Q: What does r2SCAN+rVV10 give for (001)-oriented polar orthorhombic Hf0.5Zr0.5O2 (space group Pca2_1) between short-circuited (110)-oriented molybdenum electrodes (8 cation planes thick, ordered alloy, bcc Mo strained to fit the film, abrupt single-domain model, polarization counted from cubic fluorite, with 1/2 N added for each outermost cation at its top interface, polarized toward the top interface, at the interface that the polarization points away from) (remark: not checked against measurements)?
A: The areal density of contacts between zirconium in the film and molybdenum in the electrode is 13.9 per nm², the closest Zr(film)···Mo(electrode) contact is 2.94 angstrom and the average length of interfacial contacts between Zr atoms of the film and Mo atoms of the electrode is 3.41 angstrom.